First-principles data

Q: What does r2SCAN give for Ni4Ca4Ge3 (011) (Cmcm) (ISPIN = 1)?
A: The surface energy σ is 1.04 J/m².

Q: What does r2SCAN give for the (10-12) surface of Nb5Si3 (P63/mcm)?
A: The surface energy σ is 1.98 J/m².

Q: What does r2SCANh give for Zn8Ge7SiTe8O48 (P312)?
A: The net spin moment is 0.00 μB/atom.

Task: estimate the the study of doping limits (r2SCAN, against HSE06's band edges) result for kesterite ZnAg2SiS4.
Answer: depth of the n-type pinning level below the bottom of the conduction band 1.189 eV and p-type doping limit above the VBM 0.24 eV

Q: What does r2SCAN give for Ag4Mg2La (I4/mmm)?
A: The cell volume per atom is 20.8 Å³ per atom.

Task: estimate the DD-r2SCANH with spin-orbit coupling result for SnZn2GeN4 (Pmn21).
Answer: calculated VBM–CBM gap 2.22 eV

Q: What does r2SCAN+rVV10 give for the (110) surface of Nb3Mo7 (C2/m)?
A: The surface energy σ is 3.45 J/m².

Q: What does QSGW give for niobium oxide phosphate (NbO(PO4)) (P4/nmm)?
A: The calculated VBM–CBM gap is 7.19 eV.

Task: estimate the r2SCAN result for the (11-21) surface of ZrSn2 (P6222).
Answer: surface energy σ 1.11 J/m²

Task: estimate the r2SCAN result for beryllium in an interstitial position in GaAg3Mg2 (Cmmm).
Answer: Eb of one added Be atom -1.39 eV, V(host + one Be atom) − V(host) 17.6 Å3 and change in the cell's net magnetic moment due to a single beryllium interstitial 0.00 μ_B

Task: estimate the r2SCAN result for CdPd2Gd2 (201) (P4/mbm).
Answer: E_ads(H) from r2SCAN -0.55 eV, E_ads of CO (r2SCAN) -1.249 eV and E_ads(H) − E_ads(CO) (r²SCAN) 0.70 eV

Task: estimate the r2SCAN+rVV10 result for GaHg2CuSe4 (I-42m).
Answer: minimum anti-site pair energy 0.05 eV

Task: estimate the r2SCAN result for Pd4Fe3 (111) (C2/m).
Answer: work function φ 4.29 eV

Q: What does r2SCAN give for the (01-12) surface of Ti8Sb (R-3)?
A: The surface energy σ is 1.74 J/m².

Task: estimate the r2SCAN result for Al16Ga15YAs32 (103) (I-42m) (remark: may be polar).
Answer: surface energy σ 1.01 J/m²

Task: estimate the r2SCAN result for a (10-10)-oriented surface of tricopper germanide (Cu3Ge) (P63/mmc).
Answer: E_ads of H2O (r2SCAN) -0.34 eV, E_ads of NH3 (r2SCAN) -0.62 eV and E_ads(H2O) − E_ads(NH3) (r2SCAN) 0.276 eV

Task: estimate the r2SCAN+rVV10 result for vacancy-ordered double perovskite rubidium hexachlorohafnate (Fm-3m).
Answer: B0 18 GPa

Task: estimate the r2SCAN result for Cu13Ge2 (2-10) (P-1).
Answer: surface energy σ 1.32 J/m²

Task: estimate the r2SCAN result for Fe4MnB2P (I4/mcm).
Answer: ΔEf -0.32 eV/atom

Task: estimate the r2SCAN result for SnPd2Ca2 (C2/c).
Answer: cell volume per atom 22.8 Å³ per atom

Task: estimate the r2SCAN result for GaAgPd2 (P4/mmm).
Answer: net spin moment 0.00 μB/atom

Q: What does r2SCAN give for Sc4Ge3 (100) (I-43d)?
A: The surface energy σ is 1.40 J/m².

Task: estimate the r2SCAN result for InAg5Y12 (101) (Immm).
Answer: work function φ 3.51 eV

Q: What does G0W0 from r2SCAN (with r2SCAN's spin-orbit coupling added) give for Zn3BeO4 (I-42m)?
A: The calculated lowest direct G₀W₀ quasiparticle gap including SOC is 3.99 eV and the calculated minimum direct gap minus fundamental gap from G0W0 with spin-orbit coupling is 0.00 eV.